Calculated properties

amorphous In-Zn-O with In:Zn = 2:1, O atom (bonded to 2 In and 2 Zn; 2.76 Å from the defect) at an O vacancy holding two H (charge 0; as two H on metals; the missing O was bonded to 1 In and 2 Zn; nearest metals Zn at 2.0 Å, In at 2.1 Å, Zn at 2.3 Å, In at 3.4 Å and In at 3.4 Å)
functional: DFT (r2SCAN)
remark: such values missed their lab check; a learned potential made the glass
quadrupole coupling C_Q of ¹⁷O: 2.47 MHz
field-gradient asymmetry η: 0.74

cubic MgO in Fm3̄m, #225, boron-titanium pair (BMg–TiMg), charge +1, spin 1, about C1 symmetry, nucleus: O with 4 Mg at 2.01 to 2.08 Å and 1 Ti at 2.08 Å, 2.08 Å from the atom with the most spin
functional: r2SCAN on HSE06 geometries
remark: in a test radical the isotropic part was over 25% off the all-electron value
isotropic ¹⁷O hyperfine coupling a: 0.04 MHz
axial ¹⁷O hyperfine coupling b (A∥ = a + 2b): -1.74 MHz

amorphous In-Ga oxide (In:Ga = 1:2), In atom (bonded to 6 O; 4.00 Å from the defect) at an O vacancy (charge 0; the missing O was bonded to 3 In and 1 Ga; nearest metals In at 1.7 Å, Ga at 2.1 Å, In at 2.3 Å, In at 2.4 Å and Ga at 3.0 Å)
functional: HSE06 on r2SCAN geometries
remark: such values missed their lab check, which had only other elements; a learned potential made the glass
quadrupole coupling C_Q of ¹¹⁵In: -355 MHz

monoclinic HfO₂ in P2₁/c, #14, yttrium-hydrogen pair (Y_Hf–Hᵢ), net spin 1 μB at charge -1 and 0 μB at charge -2, in a metastable form at charge -2
functional: DFT (r2SCAN)
remark: one charge is never the lowest (negative U); the pair isn't bound at some charges; one charge would lose its carrier to a band; such values missed their lab check
relaxation energy (charge -1, from the geometry of charge -2): 0.58 eV
Huang Rhys factor (charge -1, from the geometry of charge -2): 17
effective phonon energy (charge -1, along the -1/-2 configuration coordinate): 22 meV
effective phonon energy (charge -2, along the -1/-2 configuration coordinate): 21 meV